Simulation summary

Task: estimate the r²SCAN with half a core hole result for an O atom (neighbours Ga at 1.84 Å (which has 4 O), Zn at 2.02 Å (4 O), In at 2.11 Å (5 O); 3.22 Å from the defect) at an O vacancy (charge +2; the missing O was bonded to 4 Zn; nearest metals Zn at 2.3 Å, Zn at 2.4 Å, Zn at 2.4 Å, Zn at 3.3 Å and Zn at 3.4 Å) in amorphous InGaZnO4 (1 eV broadening, energy scale calibrated to ZnO's measured peak) (remark: such values missed their lab check; a learned potential made the glass).
Answer: onset of the O K-edge absorption (where the cross-section reaches 0.25 Mb) 531.70 eV, centroid of the O K-edge absorption (over 528 to 548 eV) 538.87 eV, peak energy of the O K-edge absorption (1st of 3 peaks) 534.4 eV, peak energy of the O K-edge absorption (2nd of 3 peaks) 539.3 eV and peak energy of the O K-edge absorption (3rd of 3 peaks) 544.7 eV

Task: estimate the r²SCAN with half a core hole result for an O atom (neighbours Ga at 1.84 Å (which has 4 O), Zn at 1.99 Å (4 O), In at 2.11 Å (6 O); 2.58 Å from the defect) at an O vacancy (charge 0; the missing O was bonded to 2 Ga and 1 Zn; nearest metals Ga at 1.5 Å, Ga at 1.6 Å, Zn at 2.2 Å, Zn at 3.6 Å and Zn at 3.6 Å) in amorphous In-Ga-Zn-O (In:Ga:Zn = 1:4:1) (smeared by 1 eV, energy axis anchored to the peak position measured for ZnO) (remark: such values missed their lab check; a learned potential made the glass).
Answer: onset of the O K-edge absorption (where the cross-section reaches 0.25 Mb) 531.85 eV, centroid of the O K-edge absorption (over 528 to 548 eV) 538.81 eV, peak energy of the O K-edge absorption (1st of 3 peaks) 533.9 eV, peak energy of the O K-edge absorption (2nd of 3 peaks) 536.1 eV and peak energy of the O K-edge absorption (3rd of 3 peaks) 543.7 eV